| crystal | symmetry | theory | result |
|---|---|---|---|
| Rh3Y7 | P63mc | DFT-r2SCAN | mass density 5.95 g/cm^3; cohesion energy 5.12 eV/atom |
| CsLuS2 | R-3m | DFT-r2SCAN | E_form -2.08 eV/atom |
| orthorhombic barium metasilicate | - | DFT-HSE06 | volume per atom 16.2 Å3/atom |
| BaYMn2O6 | C2/m | DFT-r2SCAN | E_form -2.77 eV/atom |